DFT results

optB88-vdW on rev-vdW-DF2 geometries predicts that an ordered monolayer of the thiol C11H24OS (R-SH → RS* + ½ H2, R = 11-hydroxyundecyl) on clean tungsten (110) surface (packing density 4.72 molecules/nm², 1 per supercell) (remark: not checked against measurements) has an energy of reaction per attached molecule starting from the unfunctionalised substrate and the gas (negative if downhill) of -3.61 eV.
r2SCAN+rVV10 on rev-vdW-DF2 geometries predicts that an ordered monolayer of the phosphonic acid C8H19O3P (R-PO(OH)2 → RPO3* + H2, R = octyl) on clean copper (100) surface (packing density 4.51 molecules/nm², 2 per supercell) (remark: not checked against measurements) has an energy of reaction per attached molecule starting from the unfunctionalised substrate and the gas (negative if downhill) of -2.01 eV and a bare-substrate work function of 4.65 eV.
rev-vdW-DF2 predicts that an ordered monolayer of the carboxylic acid C13H23F3O2 (R-COOH → RCOO* + ½ H2, R = 12,12,12-trifluorododecyl) on clean ruthenium (0001) surface (packing density 3.97 molecules/nm², 1 per supercell) (remark: not checked against measurements) has an energy of reaction per attached molecule starting from the unfunctionalised substrate and the gas (negative if downhill) of -2.29 eV, an area-normalized reaction energy with respect to the uncoated substrate and the vapor (negative values favorable) of -9.1 eV/nm² and a bare-substrate work function of 5.34 eV.
r2SCAN+rVV10 on rev-vdW-DF2 geometries gives an ordered monolayer of the thiol C2H6S (R-SH → RS* + H*, R = ethyl, H* on a surface anion) on pristine α-Al2O3(0001) (packing density 5.11 molecules/nm², 1 per supercell) (remark: not checked against measurements) an energy of reaction per attached molecule starting from the unfunctionalised substrate and the gas (negative if downhill) of -1.62 eV.
r2SCAN+rVV10 on rev-vdW-DF2 geometries predicts that an ordered monolayer of the carboxylic acid C11H5F17O2 (R-COOH → RCOO* + H*, R = 1H,1H,2H,2H-perfluorodecyl, H* on a surface anion) on bare monoclinic HfO2(-111) (2.29 molecules per nm², 1 per cell) (remark: not checked against measurements) has an energy of reaction per attached molecule starting from the unfunctionalised substrate and the gas (negative if downhill) of -3.64 eV.
rev-vdW-DF2 predicts that an ordered monolayer of the sulfonic acid C18H38O3S (R-SO3H → RSO3* + ½ H2, R = octadecyl) on clean molybdenum (110) surface (packing density 3.58 molecules/nm², 1 per supercell) (remark: not checked against measurements) has an energy of reaction per attached molecule starting from the unfunctionalised substrate and the gas (negative if downhill) of -3.91 eV, an area-normalized reaction energy with respect to the uncoated substrate and the vapor (negative values favorable) of -14.0 eV/nm² and a bare-substrate work function of 4.82 eV.
r2SCAN+rVV10 on rev-vdW-DF2 geometries gives an ordered monolayer of the amine C10H6F17N (R-NH2 → RNH2*, R = 1H,1H,2H,2H-perfluorodecyl) on clean Cu2O(111) (packing density 3.23 molecules/nm², 1 per supercell) (remark: not checked against measurements; a non-stoichiometric surface may be more stable; includes a rearrangement of the surface) an energy of reaction per attached molecule starting from the unfunctionalised substrate and the gas (negative if downhill) of -2.57 eV.
BEEF-vdW on rev-vdW-DF2 geometries predicts that an ordered monolayer of the aminosilane C6H17NSi (O-H* + R-SiMe2(NMe2) → O-SiMe2R* + HNMe2, R = ethyl) on OH-terminated α-quartz SiO2(0001) with 9.7 geminal OH groups per nm² (packing density 2.44 molecules/nm², 2 per supercell) (remark: not checked against measurements) has an energy of reaction per attached molecule starting from the unfunctionalised substrate and the gas (negative if downhill) of -0.76 eV.
BEEF-vdW on rev-vdW-DF2 geometries gives an ordered monolayer of the phosphonic acid C12H27O3P (R-PO(OH)2 → RPO3H* + ½ H2, R = dodecyl) on clean tantalum (110) surface (packing density 3.72 molecules/nm², 2 per supercell) (remark: not checked against measurements) an energy of reaction per attached molecule starting from the unfunctionalised substrate and the gas (negative if downhill) of -3.30 eV and a bare-substrate work function of 5.00 eV.
rev-vdW-DF2 predicts that an ordered monolayer of the phosphonic acid C4H11O3P (R-PO(OH)2 → RPO3H* + H*, R = butyl, H* on a surface anion) on bare m-ZrO2(-111) surface (packing density 2.25 molecules/nm², 1 per supercell) (remark: not checked against measurements; protons moved, so the layer isn't quite the equation's product) has an energy of reaction per attached molecule starting from the unfunctionalised substrate and the gas (negative if downhill) of -3.75 eV and an area-normalized reaction energy with respect to the uncoated substrate and the vapor (negative values favorable) of -8.5 eV/nm².
optB88-vdW on rev-vdW-DF2 geometries predicts that an ordered monolayer of the carboxylic acid C7H6O2 (R-COOH → RCOO* + ½ H2, R = phenyl) on clean cobalt (0001) surface (packing density 4.76 molecules/nm², 2 per supercell) (remark: not checked against measurements) has an energy of reaction per attached molecule starting from the unfunctionalised substrate and the gas (negative if downhill) of -1.69 eV.
rev-vdW-DF2 predicts that an ordered monolayer of the alcohol C10H5F17O (R-OH → RO* + H*, R = 1H,1H,2H,2H-perfluorodecyl, H* on a surface anion) on bare m-WO3(001) surface (packing density 3.69 molecules/nm², 2 per supercell) (remark: not checked against measurements; protons moved, so the layer isn't quite the equation's product) has an energy of reaction per attached molecule starting from the unfunctionalised substrate and the gas (negative if downhill) of -1.87 eV and an area-normalized reaction energy with respect to the uncoated substrate and the vapor (negative values favorable) of -6.9 eV/nm².